| Formula | Case | Method | Remark | Result | experimental value |
|---|---|---|---|---|---|
| polar ZrO2 (Pca2_1, No. 29) with 12.5% overall cation-site Y occupancy built up by successively filling adjacent cation layers parallel to the bc plane and 3.12% of the O positions left empty to compensate | no external stress, supercell composition Zr28Y4O62 | HSE06 | not checked against measurements; the polar phase is strongly distorted | lattice constant a 5.258 Å; b-axis lattice constant 5.109 Å; unit-cell edge c 5.117 Å | - |
| strontium- and germanium-codoped wurtzite AlN, with 8.33% and 8.33% of cation sites occupied, respectively | cell and ions relaxed to zero stress, single Al40Sr4Ge4N48 SQS cell | PBEsol | not checked against measurements | lattice constant a 3.179 Å; unit-cell edge c 5.106 Å | - |
| halite-type Al0.67Sc0.33N with boron replacing 8.33% of the host cations | cell and ions relaxed to zero stress, single Al28Sc16B4N48 SQS cell | r2SCAN | not checked against measurements | lattice constant a 4.238 Å | - |
| L12 LaPb3 | - | PBEsol | - | a 4.882 Å | a = 4.89 Å (L1_2) |